DFT results

formula, symmetry, case, method, result
CsGdO2, P63/mmc, (0001) surface, r2SCAN+rVV10, surface energy 0.49 J/m²
AlSi4C4N, No. 26, -, HSE, calculated band gap 3.29 eV
Pt3TlO4, No. 225, -, r²SCAN, net moment 0.00 μB per atom
Ba3BeO5, No. 51, -, r²SCAN, net moment 0.00 μB per atom